{"compound": "copper mercury tin sulfide Cu2HgSnS4", "space_group": "I-4", "method": "PBE+D3", "remark": "doubtful: it includes the strain energy of another functional's geometry", "energy relative to the I-42m phase [meV/atom]": 1.80}